Computed values

r²SCAN+rVV10 run on amorphous TiO2 with 4.1 OH per nm², reaction Ru(tmm)(CO)3 → Ru(tmm)(CO)2* + CO (Ru(tmm)(CO)3 = tricarbonyl(trimethylenemethane)ruthenium) at a full inhibitor layer of (dimethylamino)trimethylsilane (bound by SiMe3(NMe2) + H* → SiC3H9* + C2H7N; 3.4 per nm²), less one molecule per cell,, 1.46 nm² cell (remark: one patch of a glass that a learned potential made) finished: reacting Ru···O separation at the transition state = 2.75 Å, reacting Ru···C separation at the transition state = 2.60 Å
r²SCAN+rVV10 run on methylated amorphous SiO2 (a model of SiOCH), with 2.8 Si-CH3 and 1.4 OH per nm², reaction Ru(tmm)(CO)3 → Ru(tmm)(CO)2* + CO (Ru(tmm)(CO)3 = tricarbonyl(trimethylenemethane)ruthenium) at a full inhibitor layer of butylphosphonic acid (bound by BuPO3H2 + OH* → PC4H10O3* + H2O; 0.7 per nm²), 1.45 nm² cell (remark: one patch of a glass that a learned potential made; the slab may have a lower form) finished: reacting Ru···O separation at the transition state = 3.02 Å, reacting Ru···C separation at the transition state = 3.18 Å
r²SCAN+rVV10 run on bare Cu(111), reaction RuO4 → RuO3* + O* at a full inhibitor layer of hexafluoroacetylacetone (enol) (bound by Hhfac → C5HO2F6* + ½ H2; 2.7 per nm²), less one molecule per cell,, 1.48 nm² cell (remark: an unconfirmed saddle; the inhibitors move aside, over an unknown barrier) finished: reacting Ru···O separation at the transition state = 2.27 Å, reacting Ru···Cu separation at the transition state = 2.44 Å, reacting O···Cu separation at the transition state = 1.95 Å
r²SCAN+rVV10 run on bare TiN(100) surface, reaction RuO4 → RuO3* + O* at a full inhibitor layer of HCOOH (bound by HCOOH → CHO2* + ½ H2; 5.6 per nm²), 1.78 nm² supercell (remark: its electronic state is in doubt) finished: reacting Ru···O separation at the transition state = 2.63 Å, reacting O···Ti separation at the transition state = 1.84 Å
r²SCAN+rVV10 run on amorphous Al2O3 surface with an OH density of 7.2 nm⁻², reaction Ru(tmm)(CO)3 → Ru(tmm)(CO)2* + CO (Ru(tmm)(CO)3 = tricarbonyl(trimethylenemethane)ruthenium) at a full inhibitor layer of acetylacetone (enol) (bound by Hacac + OH* → C5H7O2* + H2O; 3.6 per nm²), 1.11 nm² supercell (remark: a surface atom is drawn up, over an unknown barrier; an unconfirmed saddle; one patch of a glass that a learned potential made; the slab has a lower form) finished: reacting Ru···O separation at the transition state = 2.62 Å, reacting Ru···C separation at the transition state = 2.87 Å
r²SCAN+rVV10 run on amorphous Si3N4 surface with 4.3 NH2 nm⁻² and 4.3 NH nm⁻², reaction [CHO2]* + Ru(tmm)(CO)3 → [CHO2]Ru(tmm)(CO)2* + CO (Ru(tmm)(CO)3 = tricarbonyl(trimethylenemethane)ruthenium) at a full inhibitor layer of HCOOH (bound by HCOOH + NH2* → CHO2* + NH3; 4.3 per nm²), less one molecule per cell,, 1.16 nm² supercell (remark: one patch of a glass that a learned potential made; the slab has a lower form) finished: reacting Ru···O separation at the transition state = 2.74 Å, reacting Ru···C separation at the transition state = 2.80 Å
r²SCAN+rVV10 run on bare ruthenium(0001), reaction RuO4 → RuO3* + O* at a full inhibitor layer of isopropanol (bound by iPrOH → C3H7O* + ½ H2; 3.8 per nm²), less one molecule per cell,, 1.57 nm² supercell (remark: an unconfirmed saddle) finished: shorter reacting Ru-O distance at the transition state = 2.01 Å, longer reacting Ru–O bond distance at the saddle point = 2.39 Å